Measurements on ThSi (Pnma) find a formation enthalpy of -128 kJ/mol (orthorhombic, 298 K). With HSE06, we obtain for ThSi in Pnma a ΔH_f of -0.83 eV per atom.
With MACE-MPA-0 (a learned potential that was trained on PBE), at its own relaxed structure and not DFT's, we obtain for AuCd-type MoPt a ΔH_f of -0.33 eV per atom.
Calculations on hexagonal Sc₂Al in P6₃/mmc, No. 194 with MS2 yield a ΔH_f of -0.36 eV per atom.
Measurements on AuSn4 (η, PtSn4 type, Aea2) find a formation enthalpy of -39.5 kJ/mol. With r²SCAN+D4, we obtain for η-AuSn4 in Ccce a ΔH_f of 0.01 eV per atom.
Calculations on cubic Cd₄As₂I₃ in Pa3̄, No. 205 with RPBE yield a ΔH_f of -0.36 eV per atom.
Calculations on orthorhombic PdSe₂ with r²SCAN+D3 yield a ΔH_f of -0.31 eV per atom.
With HSE06, we obtain for triclinic Ag₂Mo₂O₇ in P1̄, No. 2 (remark: it relaxed far from the starting structure) a ΔH_f of -1.44 eV per atom.
With vdW-DF2, we obtain for tetragonal CuFeSe₂ in P4̄2m, No. 111 a ΔH_f of -0.30 eV per atom.
With r²SCAN, corrected for spin-orbit coupling, we obtain for monoclinic HgSb₄S₈ in C2/c, No. 15 a ΔH_f of -0.27 eV per atom.
Calculations on tetragonal Li₂EuGeS₄ in I4̄2m, No. 121 with r²SCAN+D4 yield a ΔH_f of -1.43 eV per atom.
With rev-vdW-DF2, we obtain for NbSe3 in P21/m a ΔH_f of -0.71 eV per atom.
Calculations on vacancy-ordered double perovskite Rb₂SnBr₆ with r²SCAN0 yield a ΔH_f of -1.44 eV per atom.
In experiments on Ag2MoO4 (Fd-3m), the formation enthalpy is -200.5 kcal/mol (298 K). Calculations on Ag2MoO4 in Fd-3m with r2SCAN yield a ΔH_f of -1.31 eV per atom.
Calculations on tetragonal Pb₄Ga₄GeS₁₂ in P4̄2₁c, No. 114 with r²SCAN+rVV10, corrected for spin-orbit coupling yield a ΔH_f of -0.69 eV per atom.
With MS2, we obtain for sulvanite Cu₃VS₄ in P4̄3m, No. 215 a ΔH_f of -0.56 eV per atom.
With SCAN, we obtain for trigonal Cs₃Bi₂I₆Cl₃ in P3̄m1, No. 164 a ΔH_f of -1.24 eV per atom.